Simulation summary

[r²SCAN + transition-state theory with r²SCAN vibrations] Al5W [P6322], 0.2 at% Al above stoichiometry (remark: this method missed its lab check on diffusion in compounds; a lower path may exist): Arrhenius activation energy at 300 °C of the net-transport (not tracer) diffusivity of whole formula units (in the basal plane) = 5.17 eV, log10 of the net-transport (not tracer) diffusivity of whole formula units in cm²/s at 100 °C (in the basal plane) = -71.2, log10 of the net-transport (not tracer) diffusivity of whole formula units in cm²/s at 300 °C (in the basal plane) = -46.8, log10 of the net-transport (not tracer) diffusivity of whole formula units in cm²/s at 400 °C (in the basal plane) = -40.1, prefactor of the net-transport (not tracer) diffusivity of whole formula units (in the basal plane) = 0.04 cm²/s, activation volume of the net-transport (not tracer) diffusivity of whole formula units (in the basal plane) = 1.07 atomic volumes